Calculated properties

HSE06 (relaxed in HSE06) gives interstitial molecular O2 in low-density amorphous InGaZnO4 (ρ = 5.24 g/cm³) (at a void-edge site hosting molecular O2 (S = 1) at q = 0, neither O coordinated to a metal) (remark: a learned potential made the glass; not checked against measurements, and a related check on crystals missed; one site in one model; includes a lasting rearrangement of the glass) a (0/2-) defect level below the bottom of the conduction band of 0.71 eV.